Q: What does PET-OMat-S (machine-learned potential) give for Mn2FeCoNi12 (space group Pmmm)?
A: The bulk modulus B0 is 175 GPa.